Calculated properties

## B1 lead(II) selenide, fluorine at the selenium position, optimal growth conditions for doping, F at -3.89 eV and Se at -1.33 eV on a chemical-potential scale where the pure elements are 0
r²SCAN+rVV10 with HSE06 band edges + a hydrogenic model with r²SCAN's band mass results
remark: not checked against measurements
defect formation energy of the 0 charge state for EF at the valence band edge: 1.04 eV

## amorphous In-Ga-Zn oxide (In:Ga:Zn = 4:1:1), O atom (bonded to 3 In and 1 Ga; 2.63 Å from the defect) at an O vacancy (charge 0; the missing O was bonded to 2 In, 1 Ga and 1 Zn; nearest metals Zn at 1.7 Å, Ga at 1.7 Å, In at 2.4 Å, In at 2.4 Å and Ga at 3.3 Å)
LAK on r²SCAN geometries results
remark: such values missed their lab check; a learned potential made the glass
C_Q(¹⁷O): 2.33 MHz

## an extra F atom in amorphous W2C, in one cell, at the most stable site, with nearby atoms W 2.01, W 2.16, C 2.45 Å away, without zero-point energy
PBEsol on rescaled r²SCAN geometries results
remark: not checked against measurements; a most stable site has a host atom moved to another place, and a lower one may have been missed; a learned potential made the glass
solution energy per atom at the most stable site relative to F2 gas: -1.79 eV

## initially bare 4H-SiC(11-20), after adsorbing 22.4 O per nm², 1.07 nm² cell
r²SCAN+rVV10 results
remark: a lower structure may exist; a rebuilt layer, which a real surface needn't reach; this method missed its lab check on level shifts
change in vacuum level on surface modification, aligned to the potential in the slab interior: 1.47 eV

## amorphous In-Ga-Zn oxide (In:Ga:Zn = 2:1:3), Ga atom (bonded to 4 O; 3.85 Å from the defect) at an O vacancy (charge 0; the missing O was bonded to 2 In and 1 Zn; nearest metals In at 2.0 Å, Zn at 2.3 Å, In at 2.6 Å, Zn at 2.6 Å and In at 3.0 Å)
r²SCAN results
remark: such values missed their lab check; a learned potential made the glass; it may ionize in a larger cell
⁷¹Ga NMR quadrupolar coupling parameter C_Q: 17.7 MHz
asymmetry ηQ of the quadrupole coupling tensor: 0.87

## β-ZrF4 (-111) facet, ligand transfer F* + SnCl4 → Cl* + SnFCl3, which hands Cl to a top Zr atom (originally bonded to 6 F), 1.80 nm² supercell
HSE06-D3(BJ)//r²SCAN+rVV10 results
remark: r2SCAN+rVV10 missed its lab check on barriers; a lower path may exist; the saddle may be that of another motion
intrinsic activation energy (relative to the adsorbed reactant): 0.75 eV
TS energy relative to separated reactants: 0.11 eV
reverse barrier height referenced to the adsorbed products: 0.28 eV
effective activation energy Ea,eff (largest uphill climb from any state to a later one, desorption included): 1.27 eV

## SiH2Cl2 adsorbed on Rh(100)
RPBE//rev-vdW-DF2 results
remark: the same calculation in rev-vdW-DF2 missed its lab check; some starts fell apart, so it may be short-lived
adsorbate binding energy (negative = attractive): 0.39 eV
reaction energy to form it from the gases HCl, SiH4 and H2: -1.04 eV

## non-crystalline In–Ga–Zn oxide with [In]:[Ga]:[Zn] = 5:1:6, In atom (bonded to 6 O; 2.68 Å from the defect) at interstitial H (charge +1; as a hydroxyl; nearest metals In at 2.5 Å, In at 2.6 Å, In at 2.7 Å, Ga at 2.7 Å and Zn at 3.0 Å)
HSE06 on r²SCAN geometries results
remark: such values missed their lab check, which had only other elements; a learned potential made the glass; the sign means little, as η is near 1
¹¹⁵In NMR quadrupolar coupling parameter C_Q: -145 MHz

## titanium substituting for aluminum near the interface of amorphous Al2O3 on amorphous InGa3Zn2O8, site in the amorphous InGa3Zn2O8 film, 0.0 Å off interface 1, CN = 5 (O)
HSE results
remark: one site in one model; one charge is only metastable; the glass itself may hold the carrier
vertical CTL (0 → +1) referenced to the VBM of a-InGa3Zn2O8: 2.43 eV
reorganization energy in the final charge state, q = 0 → +1: 1.30 eV
mass-weighted distortion ΔQ (+1/0): 3.7 amu^½ Å

## Si(100)-(2×1) surface with all dimers doubly occupied by Cl (one per dimer atom), one impact of a neutral 50 eV Ar atom, incident at 30° from the normal, on a line that passes 1.64 Å from Cl 1.9 Å above the top and 1.67 Å from Si at the top, slab at 0 K, at the moment of the greatest force on the projectile
r²SCAN results
remark: not checked against measurements; one trajectory, not a mean
system potential energy measured from that of the unperturbed target and the free projectile: 22.96 eV

## SiH2Cl2* → SiHCl2* + H* on Br-precovered, Si-terminated tetragonal WSi2(112) (6.4 Br/nm²), supercell area of 1.24 nm²
harmonic transition-state theory on rev-vdW-DF2 results
remark: this method missed its lab check on clean surfaces' barriers; the layer has a lower arrangement that the search missed; the barrier may be too high, as the path starts above the reactants' lowest state; the surface itself rearranges; the layer rearranges into a higher form than its reference, and a lower one may exist
log10 of the reactive sticking probability at 300 °C, assuming no blocking by the layer: -15.5

## pristine GaN(10-10), Cl atom (bonded to Cl) of intact adsorbed Cl2, θ = 1.01 nm⁻²
HSE06 ΔSCF on r²SCAN+rVV10 geometries results
remark: its lab check passed, but had no case like this; at best metastable, as a reacted form is lower; less sure, as electrons probably drifted into a level that the hole pulls down
BE(Cl 2p3/2) relative to E_vac of the surface prior to adsorption (single-line experimental calibration): 202.52 eV

## the aqueous cleavage of the Si-C bond of SiF3-CH2F (a cluster model of a low-k film, as made or after a plasma) by F⁻, 3 further explicit waters, etchant at 1 mol/L, associative path
r²SCAN-D4/SMD//B3LYP-D4 results
remark: this method missed its lab check; the change with temperature is unreliable
log10 of the reaction rate per bond in 1/s from the Eyring equation at 80 °C with 1 M etchant: -3.0

## EtOH adsorbed on fluorinated bixbyite Y2O3(111), with 9.3 F per nm², coverage 0.52 per nm², intact
rev-vdW-DF2//r²SCAN+rVV10 results
remark: not checked against measurements; one of several forms of this termination
electronic adsorption energy ΔE_ads, exothermic negative: -0.92 eV

## gaseous Fe(CO)3(SMe2), name: tricarbonyl(dimethyl sulfide)iron
binary-encounter-Bethe (BEB) theory on G0W0 levels//ωB97X-D3(BJ) results
remark: not checked against measurements; a ground state's spin is unsure
total ionisation cross section σ_ion for 8 eV electrons: 0.204 Å²
total ionisation cross section σ_ion for 10 eV electrons: 0.889 Å²
total ionisation cross section σ_ion for 12 eV electrons: 1.69 Å²
total ionisation cross section σ_ion for 15 eV electrons: 3.15 Å²
total ionisation cross section σ_ion for 20 eV electrons: 7.70 Å²
total ionisation cross section σ_ion for 30 eV electrons: 14.9 Å²

## hafnium zirconate (HfZrO4) [Pc, monoclinic], tungsten–vacancy defect pair (W_Hf–V_O), polar orthorhombic phase, Hf and Zr in alternate (001) planes, charge 0, spin 1, on the O site with 2 Hf and 2 Zr at a mean 2.19 Å, about C1 symmetry, nucleus: Zr with 6 O at 2.04 to 2.36 Å, 3.3 Å from the atom with the most spin
DD-PBE0 on HSE06 geometries results
remark: hardly checked against measurements for such a metal; the isotropic part lacks core polarization
axial hyperfine parameter b of ⁹¹Zr (defined by A∥ = a + 2b): 0.80 MHz

## Zr2Al2O7 in the amorphous state, one H2 molecule, at one cell's bottleneck, in a ring of 3 Al, 1 Zr and 4 O atoms, centred 1.64 Å from the nearest atom of the undisturbed glass, closest contact H to O 1.76 Å
r²SCAN+rVV10 results
remark: a learned potential made the glass; for the intact gas, which may also react with the glass; a lower path may be missing
hopping distance for the barrier crossing: 3.3 angstrom
largest shift in position of a glass atom from before to after the hop: 0.6 angstrom
single-hop migration barrier from the shallower site (coarser settings): 0.49 eV
energy barrier for that single jump from its lower-energy side at coarser settings: 1.17 eV

## bare Mo(110), surface Mo atom (bonded to 10 Mo, and to Cl of the adsorbate; level with the adsorbate-free surface's top heavy atom; one of 3 alike) beside reacted SiH3Cl (split into SiH2 (on Mo), H (on Mo) and Cl (on Mo)), coverage 0.89 per nm²
PBEsol ΔSCF on r²SCAN+rVV10 geometries results
remark: its lab check passed, but had no case like this; other products may be lower
Mo 3d5/2 binding energy (referenced to the Fermi level, calibrated to one measured line): 227.72 eV
ΔBE(Mo 3d5/2) vs. the substrate peak: -0.18 eV

## bare hexagonal La2O3(0001), band of the Hf-Cl stretch of Cl bonded to Hf (mixed with the La-O stretch of O bonded to Hf and two La; one mode per cell) at the reacting site after the step HfCl4 → HfCl3* + Cl*, 1.2 nm² surface cell
r²SCAN+rVV10 results
remark: other bonds also changed, which the equation doesn't show; the product may have lower forms
bond length averaged over the stretching bonds: 2.376 angstrom
interatomic force constant along the bond axis, from the Cartesian Hessian: 11.8 eV/Å²
proportion of the band due to the named motion: 65 %

## amorphous In-Ga-Zn oxide (In:Ga:Zn = 3:2:1), Ga atom (neighbours O at 1.84, 1.84 and 1.85 Å; H at 1.63 Å; nearest metal In at 3.04 Å; 1.63 Å from the defect) at an O vacancy holding one H (charge +1; as H on metal; the missing O was bonded to 1 In, 2 Ga and 1 Zn; nearest metals Ga at 1.9 Å, In at 2.4 Å, Zn at 2.5 Å, Ga at 2.6 Å and Ga at 3.5 Å)
r²SCAN results
remark: such values missed their lab check; a learned potential made the glass
⁷¹Ga NMR quadrupolar coupling parameter C_Q: -11.2 MHz
asymmetry ηQ of the quadrupole coupling tensor: 0.49

## SiH3OCH3/HfSi(210) adsorption system (Si-terminated surface, crystal axes chosen so that b < c < a)
detailed balance with unit sticking on r²SCAN+rVV10//rev-vdW-DF2 results
remark: the same calculation in rev-vdW-DF2 missed its lab check on binding energies
log10(k_des/s⁻¹) at 200 °C: -0.9
log10(k_des/s⁻¹) at 300 °C: 2.3
log10(k_des/s⁻¹) at 400 °C: 4.5

## Ru(0001) fully covered with fcc-site H, C atom (in C16H40N4Ta, which has no bond to the surface; bonded to N and 3 C) of reacted Ta(NtBu)(NEt2)3 (turned into C16H40N4Ta (with H from the slab, with no bond to the surface)), θ = 0.63 nm⁻²
RPBE ΔSCF on r²SCAN+rVV10 geometries results
remark: not checked against measurements; other products may be lower; the hole is probably overscreened in this small cell; a charge-transfer final state, so the main line may lie higher
core-level C 1s binding-energy shift (relative to C bonded to N and 3 C in gaseous Ta(NtBu)(NEt2)3, after adding the adsorbate-free surface's work function): 1.63 eV

## non-crystalline In–Ga–Zn oxide with [In]:[Ga]:[Zn] = 1:4:1, Ga atom (with a share of the trapped electrons; neighbours O at 1.88, 1.94 and 1.96 Å; nearest metal Ga at 2.59 Å; 1.41 Å from the defect) at an O vacancy (charge 0; the missing O was bonded to 3 Ga and 1 Zn; nearest metals Ga at 1.4 Å, Ga at 1.8 Å, Ga at 2.4 Å, Zn at 2.5 Å and Ga at 3.7 Å)
HSE06 on r²SCAN geometries results
remark: such values missed their lab check; a learned potential made the glass
⁷¹Ga NMR quadrupolar coupling parameter C_Q: 24.7 MHz
asymmetry ηQ of the quadrupole coupling tensor: 0.71

## AlN(10-10) with one NH2 on each surface Al atom and one H on each surface N atom, surface N atom (bonded to H and Al, and to Si of the adsorbate; accepting an H bond from N, donating an H bond to N; level with the adsorbate-free surface's top heavy atom) beside the adsorbed product of the step N-H* + SiH3(NiPr2) → N-SiH3* + HNiPr2, θ = 1.08 nm⁻²
r²SCAN+rVV10 results
remark: the product may have lower forms
bond length d(N-H): 1.02 angstrom
bond length d(N-Al): 1.84 angstrom
d(N–Si_ads): 1.72 angstrom
H···acceptor distance of the hydrogen bond accepted from N: 2.33 angstrom
H···N distance as donor D in D–H···N: 2.21 angstrom

## substitutional S at the N dangling-bond site (two Si neighbours) close to the Si3N4/GaN polar-face interfaces, 2.5 Å into amorphous Si3N4 from interface 2 (N face, (000-1), of GaN)
HSE results
remark: one site in one model; this method missed its lab check
A_iso(33S) of the atom with the highest spin population, q = +1: 63.4 MHz

## hydroxylated rutile SnO2(110), with 4.7 terminal OH and 4.7 bridging OH per nm², ordered monolayer of the aminosilane C12H29NSi (O-H* + R-SiMe2(NMe2) → O-SiMe2R* + HNMe2, R = octyl), areal density 2.33 nm⁻², 1-molecule supercell
rev-vdW-DF2 results
remark: this kind of calculation missed its lab check; sensitive to the slab's thickness
monolayer thickness (top atom of the uncoated surface to top atom of the molecules, excluding H): 7.1 angstrom

## wurtzite-type Al0.75Sc0.25N doped with silicon on 2.08% of the cation sites and carbon on 2.08% of the anion sites, stress-free, one Al35Sc12SiCN47 SQS, homogeneous ferroelectric reversal along the path through the layered-hexagonal nonpolar reference
r²SCAN results
remark: the same calculation in r2SCAN+rVV10 missed its lab check; real films switch at far lower fields
forward-switching intrinsic Ec, from the steepest gradient of the energy–polarization path: 18.1 MV/cm
homogeneous-switching coercive field from the path's steepest slope, backward: 17.5 MV/cm

## amorphous Ga2O3, Ga atom (bonded to 4 O; 3.94 Å from the defect) at an O vacancy (charge +2; the missing O was bonded to 3 Ga; nearest metals Ga at 1.6 Å, Ga at 2.0 Å, Ga at 2.1 Å, Ga at 3.6 Å and Ga at 3.6 Å)
r²SCAN results
remark: such values missed their lab check; a learned potential made the glass; includes a lasting rearrangement of the glass; the sign means little, as η is near 1
⁷¹Ga NMR quadrupolar coupling parameter C_Q: 14.5 MHz
asymmetry ηQ of the quadrupole coupling tensor: 0.94

## interstitial-type H defect near the boundary of non-crystalline Y2O3 on non-crystalline SiO2, d = 2.0 Å from interface 1 into a-SiO2, bonding: 1 O (q = +1), 1 Si (q = -1)
TASK results
remark: one site in one model; includes a wider rearrangement of the stack; the H stays a proton, with its electrons on the stack's own atoms; not converged with the cell's size; the same calculation in HSE06 missed its lab check
defect effective U parameter centered on charge state 0: -3.62 eV

## a-InGaZnO4 (low density, 5.53 g/cc), O atom (bonded to 1 Ga and 3 Zn; 3.49 Å from the defect) at interstitial H (charge +1; as a hydroxyl; nearest metals Zn at 2.4 Å, Ga at 2.7 Å, Zn at 2.8 Å, Ga at 2.8 Å and Zn at 2.9 Å)
r²SCAN results
remark: not checked against measurements; a learned potential made the glass; without the cell's charged background, about 0.2 eV higher per unit of positive charge; with the core hole its sign may differ
initial-state contribution to the O 1s binding energy shift from the average over O atoms in the defect-free film: 0.01 eV
change in the atom's initial-state O 1s binding energy on introducing the defect: 0.49 eV

## Os2Al3 [I4/mmm], free-standing 2.2 nm thick (110) film, 10 atomic layers
PBEsol on rescaled r²SCAN geometries results
remark: this method missed its lab check on elements' work functions
work function: 4.92 eV

## reaction MoBr* → Mo* + Br* on Si-terminated Mo3Si(110) precovered with 14.8 Si per nm², supercell area of 1.35 nm²
optB88-vdW//rev-vdW-DF2 results
remark: the same calculation in rev-vdW-DF2 missed its lab check on clean surfaces' barriers; the layer has a lower arrangement that the search missed; the surface itself rearranges; the layer rearranges into a higher form than its reference, and a lower one may exist
transition-state energy relative to that on the clean surface, both referenced to the gas phase: -0.43 eV